First-principles data

With one-shot HSE06 on r²SCAN+rVV10 orbitals and geometries, we obtain for a free-standing (111) slab of polar orthorhombic (Pca21) HfO2 with 4 cation layers (polar axis c, with 4 H2O taken up on each face and 1 × (H⁺ taken off on the positive face and H⁺ added on the negative face) per 45 Å² cell) (remark: this method missed its lab check; some molecules are loosely bound and turn easily; sensitive to the arrangement of H; the k-mesh can miss a band edge) an ionisation energy (from the bulk band edge, polarization's positive face) of 6.98 eV and an ionisation energy (from the bulk band edge, polarization's negative face) of 6.04 eV.
Calculations on a nonpolar o-phase (Pbcn) ZrO2 (011) film with 5 layers of metal ions and vacuum on both sides (indexed on a 5.0 × 5.6 × 5.2 Å cell, bare) with one-shot HSE06 on r²SCAN+rVV10 orbitals and geometries (remark: not checked against measurements; the Pbcn crystal isn't quite a minimum; it may have no barrier to the lower form; only metastable; the k-mesh can miss a band edge) yield an ionisation energy (mean of both faces) of 7.39 eV, an electron affinity (mean of both faces) of 1.66 eV and a calculated band gap (counting any surface states) of 5.7 eV.